DFT results

clean Ru(0001), reaction [C4H9S]* + AlEt3 → Et* + [C4H9S]AlEt2 (AlEt3 = triethylaluminium) at a full inhibitor layer of butanethiol (bound by BuSH → C4H9S* + ½ H2; 5.7 per nm²), less one molecule per cell,, 10 Pa gas pressure, 1.57 nm² cell | transition-state theory on r2SCAN+rVV10 (remark: not checked against measurements; no saddle was found; the products lie above the transition state; with estimated vibrations) | log10 of the net rate per site in s⁻¹ at 150 °C, for this reaction in the absence of competing ones -10.5 | log10 of the net rate per site in s⁻¹ at 250 °C, for this reaction in the absence of competing ones -7.6 | log10 of the net rate per site in s⁻¹ at 350 °C, for this reaction in the absence of competing ones -5.8
OH-covered m-HfO2(-111) (terminal hydroxyls: 2.3 nm⁻², bridging hydroxyls: 2.3 nm⁻²), reaction C4H9S* + H* → BuSH at a full inhibitor layer of butanethiol (bound by BuSH + OH* → C4H9S* + H2O; 3.8 per nm²), supercell area of 1.31 nm² | HSE06-D3(BJ)//r2SCAN+rVV10 (remark: r2SCAN+rVV10 missed its lab check on layers' densities and losses; the saddle may be that of another motion) | activation barrier 0.94 eV
clean W(110), reaction Ru(EtCp)2 → Ru(EtCp)* + EtCp* (Ru(EtCp)2 = bis(ethylcyclopentadienyl)ruthenium) at a full inhibitor layer of aniline (bound by aniline → C6H6N* + ½ H2; 2.7 per nm²), supercell area of 1.48 nm² | rev-vdW-DF2//r2SCAN+rVV10 (remark: not checked against measurements; a structure isn't fully relaxed; from a constrained structure, not a true saddle) | saddle-point energy relative to the isolated reactants 4.18 eV | ΔE‡ (from the adsorbed state) 5.05 eV | increase in TS energy caused by the inhibitor, relative to the uninhibited surface, each at its best site 7.06 eV
clean (100)-oriented TiN surface, reaction [C6H6N]* + TiBr4 → Br* + [C6H6N]TiBr3 at a full inhibitor layer of aniline (bound by aniline → C6H6N* + ½ H2; 4.5 per nm²), 10 Pa gas pressure, 1.78 nm² cell | transition-state theory on rev-vdW-DF2//r2SCAN+rVV10 (remark: not checked against measurements; with estimated vibrations) | Arrhenius activation energy for reaction from the adsorbed state (400 °C) 2.23 eV | log k (base 10, k in s⁻¹) for the surface reaction from the adsorbed state at 400 °C -4.7 | log10 of the probability of reaction per gas-surface collision at 400 °C -19.6